the gas-phase dissociative ionization e⁻ + InI2 → InI⁺ + I + 2 e⁻ was studied in ωB97M-V//ωB97X-D3(BJ) (remark: not checked against measurements), where its thermochemical threshold energy at 0 K equals 9.68 eV.
zinc blende Ga0.75Sc0.25N doped with 16.7% In on the cation sites (stress-free, one quasi-random Ga28Sc12In8N48 cell) was studied in HSE06 on r2SCAN+rVV10 geometries (remark: not checked against measurements), where its energy relative to the wurtzite phase equals 52.5 meV per formula unit.
the reaction AlH(acac)* → Al(acac)* + H* on Ru(0001) (acac: acetylacetonate) was studied in harmonic transition-state theory on optB88-vdW//rev-vdW-DF2 (remark: the same calculation in rev-vdW-DF2 missed its lab check on barriers), where its log10 of the forward rate constant in s⁻¹ (200 °C) equals 12.0, its log10 of the forward rate constant in s⁻¹ (300 °C) equals 11.8, its log10 of the forward rate constant in s⁻¹ (400 °C) equals 11.7 and its log10 of the backward rate constant in s⁻¹ (300 °C, per site at unit coverages) equals 13.1.
Within RPBE ΔSCF on r2SCAN+rVV10 geometries, a C atom (bonded to 2 O and C, and to Ru of the surface) of intact adsorbed CF3COOH on bare RuAl(110) (coverage 1.00 per nm²) (remark: not checked against measurements) is found to have a core-level C 1s binding-energy shift (relative to C bonded to 2 O and C in gaseous CF3COOH, after adding the adsorbate-free surface's work function) of -4.53 eV.
An O interstitial in sapphire (Al2O3) (charge -1, spin 1/2, about C2 symmetry, nucleus: O with 3 Al at 1.84 to 1.99 Å and 1 O at 1.86 Å, part of the defect and with the most spin, mean of 2 alike) was studied in r2SCAN on HSE06 geometries (remark: this charge is never the stable one), where its quadrupole coupling eQVzz/h of ¹⁷O equals -5.67 MHz and its net spin on the atom (in its Voronoi cell) equals 0.460 electrons.
Within HSE06 on r2SCAN+rVV10 geometries, antipolar orthorhombic (Pbca) ZrO2 with Gd on 12.5% of the cation sites, Si on 6.25% of the cation sites and compensating vacancies on 3.12% of the O sites (stress-free, one quasi-random Zr26Gd4Si2O62 cell) (remark: not checked against measurements; the polar phase is strongly distorted; 4f levels left out) is found to have a highest filled level relative to the polar Pca21 phase's (aligned at the anions) of -0.06 eV and a lowest empty level relative to the polar Pca21 phase's (aligned at the anions) of -0.18 eV.
Within HISS, a regular Si-O bond near the interface of HfO2/SiO2 on Si(001) (1.7 Å into the amorphous SiO2 from interface 1, the upper (001) face of Si against SiO2, total charge 0, reaction: among the atoms of Si-O + H2O, a step that breaks Hf-O and O-H and forms O-H and Si-O) (remark: one path at one site in one model; a more direct path may be much lower; an end point may not be fully relaxed; not checked against measurements) is found to have a forward barrier of 3.19 eV and a reverse barrier of 0.66 eV.
the reaction tmm* → CH2CCH2* + CH2* on Cu(111) (tmm: trimethylenemethane) was studied in harmonic transition-state theory on optB88-vdW//rev-vdW-DF2 (remark: the same calculation in rev-vdW-DF2 missed its lab check on barriers; the saddle has no imaginary mode on a rigid slab), where its log10 of the forward rate constant in s⁻¹ (200 °C) equals -8.4, its log10 of the forward rate constant in s⁻¹ (300 °C) equals -4.6, its log10 of the forward rate constant in s⁻¹ (400 °C) equals -2.0 and its log10 of the backward rate constant in s⁻¹ (300 °C, per site at unit coverages) equals 10.3.
Within B2GP-PLYP-D3(BJ)//ωB97X-D3(BJ), the gas-phase electron-impact dissociative ionization e + WO2F2 → WO2F⁺ + F + 2e (remark: not checked against measurements) is found to have a thermochemical threshold energy at 0 K of 15.68 eV.
Within HSE06 on r2SCAN+rVV10 geometries, antipolar orthorhombic (Pbca) HfO2 with Ba on 3.12% of the cation sites and compensating vacancies on 1.56% of the O sites (clamped to the polar phase's (001) plane at +3% biaxial strain, in its own lowest orientation, one quasi-random Hf31BaO63 cell) (remark: not checked against measurements) is found to have a calculated band gap (counting any defect levels) of 5.7 eV.
Within HSE06 hybrid DFT, an O vacancy near the SiO2/strained-Si0.75Ge0.25(110) interface, strain set by Si (0.6 Å into the amorphous SiO2 from interface 2, at a site bonded to 2 Si) (remark: one site in one model) is found to have a net spin moment (charge state +1) of 1 μB, a shortest distance across the vacancy, Si-Si (charge state +1) of 4.33 Å and a largest Hirshfeld spin of one atom, on Si (charge state +1) of 0.54 μB.
the hydrogen–antimony neutral-atom pair in isolation (lowest electronic state found, relative to the separate atoms) was studied in scalar-relativistic Hartree-Fock (remark: not checked against measurements), where its interaction energy (0.6 Å apart) equals 72.22 eV, its interaction energy (0.7 Å apart) equals 44.98 eV, its interaction energy (0.8 Å apart) equals 28.34 eV, its interaction energy (0.9 Å apart) equals 17.53 eV, its interaction energy (1 Å apart) equals 10.37 eV and its interaction energy (1.1 Å apart) equals 5.662 eV.
The reaction Mo(CO)6 → Mo(CO)5* + CO at a full inhibitor layer of benzotriazole (bound by benzotriazole + OH* → C6H4N3* + H2O; 2.1 per nm²) on amorphous SiO2 surface with an OH density of 4.1 nm⁻² (1.45 nm² cell, gas at 10 Pa) was studied in transition-state theory on HSE06-D3(BJ)//r2SCAN+rVV10 (remark: not checked against measurements; one patch of a glass that a learned potential made; the slab has a lower form; with estimated vibrations), where its Arrhenius activation energy of the reaction from the adsorbed state (250 °C) equals 1.43 eV, its log10 of the rate constant of the reaction from the adsorbed state in s⁻¹ (250 °C) equals -1.7, its log10 of the reverse rate constant in s⁻¹ (250 °C) equals 7.5, its Arrhenius activation energy of desorption of the gaseous product (250 °C) equals 0.15 eV, its log10 of the rate constant of desorption of the gaseous product in s⁻¹ (250 °C) equals 12.1 and its log10 of the reaction probability per collision (250 °C) equals -11.7.
the gas-phase reaction SbMe2(SH) → SbMe2 + SH was studied in a collision-limit estimate on ωB97M-V//PBE0-D3(BJ) (remark: not checked against measurements), where its log10 of an upper bound on the high-pressure rate constant in s⁻¹ (200 °C) equals -12.2, its log10 of an upper bound on the high-pressure rate constant in s⁻¹ (300 °C) equals -7.1 and its log10 of an upper bound on the high-pressure rate constant in s⁻¹ (400 °C) equals -3.5.
C2H4 on unpassivated, bare Rh(111) (coverage 1.01 per nm², intact) was studied in r2SCAN+rVV10, where its deformation energy of the surface equals 0.20 eV, its deformation energy of the adsorbate equals 0.52 eV, its interaction energy of the deformed adsorbate and surface equals -2.21 eV, its nonlocal dispersion term of the adsorption energy equals -0.29 eV, its zero-point energy change on adsorption equals 0.05 eV and its highest harmonic wavenumber of the adsorbate equals 3160 cm-1.
Within r2SCAN-D4//ωB97X-D3(BJ), the gas-phase dissociation Mg(OMe) → Mg + OCH3 (remark: not checked against measurements) is found to have a bond dissociation energy at 0 K of 2.57 eV.
gaseous Cu(OEt) (name: ethoxocopper) was studied in binary-encounter-Bethe (BEB) theory on Hartree-Fock orbitals with an ωB97M-V threshold (remark: not checked against measurements; Hartree-Fock's electronic state may differ from DFT's), where its total electron-impact ionization cross section at 10 eV equals 0.226 Å², its total electron-impact ionization cross section at 12 eV equals 0.629 Å², its total electron-impact ionization cross section at 15 eV equals 1.43 Å², its total electron-impact ionization cross section at 20 eV equals 3.26 Å², its total electron-impact ionization cross section at 30 eV equals 6.10 Å² and its total electron-impact ionization cross section at 50 eV equals 8.91 Å².
Within DFT (PBEsol), CsCl-type LiHg is found to have a lattice constant a of 3.258 Å. Experiment gives it a = 3.294 Å (CsCl type (B2), at 50.9 at.% Li).
Within r2SCAN + harmonic transition-state theory, V_O near the a-Al2O3/a-InGa3Zn2O8 interface (1.2 Å into the amorphous Al2O3 from interface 1, total charge +2, reaction: H in the O vacancy + H on a nearby anion → the vacancy + H2) (remark: one path at one site in one model; may include a change elsewhere in the stack; only H's modes are counted; no tunnelling; not checked against measurements) is found to have a kinetic isotope effect on the forward rate, hydrogen over deuterium (at 125 °C) of 3.9, a kinetic isotope effect on the forward rate, hydrogen over deuterium (at 400 °C) of 2.3, a kinetic isotope effect on the reverse rate, hydrogen over deuterium (at 125 °C) of 2.4 and a kinetic isotope effect on the reverse rate, hydrogen over deuterium (at 400 °C) of 2.0.
Within HSE06 hybrid DFT, P42/nmc-phase HfO2 with 3.12% Al and 3.12% Gd cation substitution, compensated by vacancies on 1.56% of the O sites (stress-free, one quasi-random Hf30AlGdO63 cell) (remark: not checked against measurements; the tetragonal cell is distorted, and is tetragonal only on average) is found to have a shortest edge of the pseudocubic cell of 5.080 Å, a middle edge of the pseudocubic cell of 5.094 Å and a longest edge of the pseudocubic cell of 5.215 Å.
Within r2SCAN ΔSCF on r2SCAN+rVV10 geometries, a C atom (bonded to N and 2 C) of intact adsorbed aniline on bare Co(0001) surface (coverage 1.19 per nm²) (remark: not checked against measurements) is found to have a core-level C 1s binding-energy shift (relative to C bonded to N and 2 C in gaseous aniline, after adding the adsorbate-free surface's work function) of -0.42 eV, an initial-state part of the C 1s shift (relative to C bonded to N and 2 C in gaseous aniline, after adding the adsorbate-free surface's work function) of 2.70 eV and a final-state (screening) part of the C 1s shift (relative to C bonded to N and 2 C in gaseous aniline, after adding the adsorbate-free surface's work function) of -3.12 eV.
Gd on Si's site in Si2ON2 (Cmc21) (with the pure elements as reservoirs) was studied in r2SCAN with HSE06 band edges (remark: not converged with the cell's size; the guest's 4f shell is frozen; not checked against measurements), where its formation energy with Fermi level in mid gap equals 1.74 eV and its most stable charge with Fermi level in mid gap equals -1 e.
the aqueous GeF3-OGe(OH)3 + HF reaction (Ge–O cleavage, GeO2 cluster model) (3 further explicit waters, etchant at 1 mol/L, associative path) was studied in ωB97M-V/SMD//B3LYP-D4 (remark: this method missed its lab check), where its Gibbs energy barrier at 25 °C (largest rise from the reactants or any minimum reached first) equals 32.7 kJ/mol and its log10 of the Eyring rate per bond in s⁻¹ (25 °C, 1 mol/L of etchant) equals 7.1.
Within ωB97M-V//ωB97X-D3(BJ), gas-phase cleavage of BH2(CF3)⁺ into BH2 and CF3 with charge retention on CF3 (remark: not checked against measurements) is found to have a dissociation energy at 0 K of 1.85 eV.
Within PBEsol (partly with r2SCAN force constants) + T-matrix, Al-site Zn in wurtzite AlN (charge -1) (remark: not checked against measurements; the defect's scattering is probably a little low; a weak resonance can come from the cell's size) is found to have a resonant phonon-scattering frequency of 4.6 THz.
Within r2SCAN meta-GGA, wurtzite-structure AlN containing 16.7 at.% zinc and 16.7 at.% zirconium relative to total cations ((0001) film at -3% biaxial strain, one quasi-random Al32Zn8Zr8N48 cell, single domain) (remark: not checked against measurements) is found to have a piezoelectric constant e33 of 1.34 C/m², a piezoelectric constant e31 of -0.79 C/m², a piezoelectric constant e15 of -0.57 C/m² and a piezoelectric constant e31,f of a clamped film of -1.29 C/m².
InMe3 adsorbed on Si(100)-(2×1), with one OH and one H on each dimer, and every OH on the same side of the row (coverage 0.85 per nm², intact) was studied in HSE06-D3//r2SCAN+rVV10 (remark: not checked against measurements), where its adsorption energy (negative if bound) equals -0.92 eV.
Within r2SCAN meta-GGA, heavily Sb-doped Si3Ge (P-4m2) with 2.08% substitution on the Ge sublattice (2.5×10²⁰ cm⁻³) (ordered alloy, periodic array of neutral dopants, at the undoped r2SCAN lattice) (remark: not checked against measurements) is found to have a change from spin-orbit coupling in the Fermi level's depth in the band (undoped host with as many electrons in rigid bands) of 0.000 eV.
cation-codoped polar orthorhombic HfO2 containing Y (6.25% of cation sites) and Nb (6.25% of cation sites) (stress-free, one quasi-random Hf28Y2Nb2O64 cell) was studied in r2SCAN+rVV10, where its effective coordination number of O equals 3.4 and its mean bond length of O equals 2.128 Å.
Within ωB97X-D3(BJ), the product complex for the gas-phase abstraction reaction InF3 + CH3 → InF2 + CH3F (doublet) is found to have a In-F distance (bond that the reaction breaks) of 2.40 Å, a In-F Mayer bond order (bond that the reaction breaks) of 0.16, a C-F distance (bond that the reaction forms) of 1.43 Å and a C-F Mayer bond order (bond that the reaction forms) of 0.76.
LaAl2Ge2 (P-3m1) (r2SCAN structure) was studied in r2SCAN meta-GGA, where its mean Fermi velocity equals 7.23 ×10⁵ m/s.
gaseous Al(SiClF2)Cl2 was studied in ωB97X-D3(BJ), where its dipole moment equals 0.65 D.